{"compound": "K2TlRhCl8", "space_group": "P2/m", "method": "r2SCAN+rVV10", "cell volume per atom [Å^3/atom]": 27.3}